Simulation summary

Q: What does AM05 give for NaLiNb2O6 (space group R3)?
A: The formation energy referenced to the R3c phases of LiNbO3 and NaNbO3 is 15.82 meV per atom.